First-principles data

compound	symmetry	functional	result
Zn₄GaAl₄	I4/mmm	r²SCAN	3p orbital population per Al atom (occupied states) 2.5; occupied Al 3p band centre relative to EF -4.53 eV
K₄SrNp₃O₁₂	Im-3m	r2SCAN+U	3p orbital population per K atom (occupied states) 6.0; K 3p-band center vs. VBM (occupied states) -11.96 eV; 6d orbital population per Np atom (occupied states) 1.7; Np 6d-band center vs. VBM (occupied states) -3.01 eV; 5f orbital population per Np atom (occupied states) 3.6; Np 5f-band center vs. VBM (occupied states) -1.29 eV
LaNi₂SnAs	P4/nmm	r²SCAN	5s orbital population per Sn atom (occupied states) 1.4; occupied Sn 5s band centre relative to EF -7.72 eV; 5p orbital population per Sn atom (occupied states) 3.0; occupied Sn 5p band centre relative to EF -2.69 eV; 4s orbital population per As atom (occupied states) 1.6; occupied As 4s band centre relative to EF -11.41 eV
Hf₃Pt₃Sb₄	I-43d	r²SCAN	5p orbital population per Sb atom (occupied states) 3.6; Sb 5p-band center vs. VBM (occupied states) -3.42 eV